orthorhombic La3GeS2 in Immm by DFT-HSE06 → calculated bandgap 0.0 eV